Crystal; Space group; Case; Method; Remark; net magnetic moment μ [μB/atom]
chromium arsenide(100) surface; Pnma; t_film = 8.4 Å; LDA; doubtful: the cells may differ in a second way, such as a distortion that only some of them made, so their differences needn't come from the stated change; 1.30
Sc; -; (111) film, about 8 Å thick, with Ti for the outermost Sc; PBEsol; -; 1.22
ferrous metasilicate(001) surface; C2/c; t_film = 9.9 Å; r2SCAN+rVV10; -; 0.80
cerium tritelluride; Cmcm; -; rev-vdW-DF2; doubtful; 0.19
rhombohedral chromium tribromide; -; 2D slab, 3-layer stack; PBE; -; 0.75
chromium thiophosphate; -; 2D slab; LAK; -; 0.50
manganese bismuth(11-20) surface; P6_3/mmc; t_film = 4.2 Å; MS2; -; 1.76
TiCsBr3; P6_3/mmc; -; SCAN; -; 0.40
pseudobrookite-type trititanium pentoxide; -; -; r2SCAN; -; 0.25
CrW2N3; P1; -; r2SCAN; -; 0.42
Ag2ReCl6; R-3; 2D slab, 2-layer stack; r2SCAN+rVV10; -; 0.33
Cu2Sb-type manganese aluminum germanide(100) surface; P4/nmm; t_film = 3.9 Å; vdW-DF2; -; 1.11